First-principles data

When a (0001)-oriented C40 Sn₂Hf surface (10.1 Å thick film) is calculated with r²SCAN, the E_vac − EF is 4.0 eV.

We ran r²SCAN on a (110)-oriented rock-salt YN surface in Fm-3m (5.1 Å thick film) and found that its E_vac − EF is 2.7 eV.

We ran PBEsol on the (110) face of FeNiB (iron nickel boride) in Fmmm (5.3 Å thick film) and found that its E_vac − EF is 4.6 eV.

When a (11-20)-oriented AlB2-type CrB₂ surface (7.4 Å thick film) is calculated with PBE, the E_vac − EF is 5.5 eV. In the lab, CrB2 (P6/mmm) shows a work function of 3.2 eV (298 K).